Calculated properties

formula	space group	case	method	remark	result	measured
ScTi4Al5	P4/mmm	-	r2SCAN	-	N(E) within ~0.2 eV of E_F 0.770 states/eV per atom; electron spin polarization in an energy window around E_F 9.31 %; highest spin moment of any atom 0.235 Bohr magnetons	-
CeIrAl4Ga2	P4/mmm	using the CeIrAl4Si2 cell parameters	HSE12s	-	computed bandgap energy 0.0 eV	-
rutile SnO2	-	-	BEEF-vdW	-	computed bandgap energy 1.2 eV	band gap = 3.6 eV (tetragonal)
Ga3B4N4P3	R3m	-	r2SCAN+rVV10	-	N(E) within ~0.4 eV of E_F 0.092 states/eV per atom	-
AuCu3-type UAl3	-	+2.25% axial strain in the [001] direction	PBEsol	not the ground state; without LO-TO splitting	highest-frequency Γ mode without LO–TO splitting 286 cm^-1	-
ordered Zr0.25Hf0.75Se2	R-3m	-	rev-vdW-DF2	-	computed bandgap energy 0.2 eV	-
Ca2Fe2Pb2C	C2/m	-4.5% biaxial strain in (001), no Poisson relaxation	r2SCAN	-	avg. NN distance r_NN 2.222 Å; shortest C nearest-neighbour distance 1.737 Å; longest C–neighbour distance in the first coordination sphere 1.737 Å	-
ordered ZnSn0.5Si0.5As2	I-42m	-	LDA	-	computed bandgap energy 0.0 eV	-
ordered Cd0.875Zn0.125S0.75Se0.25	P3m1	-	r2SCAN	-	formation energy -0.8 eV atom⁻¹	-
ZrS	P4/nmm	+3% biaxial strain in (110), no Poisson relaxation	PET-MAD-S 1.6 (machine-learned potential)	doubtful: it relaxed to a cell whose proportions differ from the given one's by over 8%	elastic strain energy 18.57 meV atom⁻¹; average in-plane normal stress (+ tensile, − compressive) 4.706 GPa	-
C6H4BrNO3	P2_1/c	-	r2SCAN+rVV10	doubtful	electron effective mass m* 2.14 m0	-
AsSeBr	P6_3mc	-	HSE06+D3	-	B_0 23 GPa	-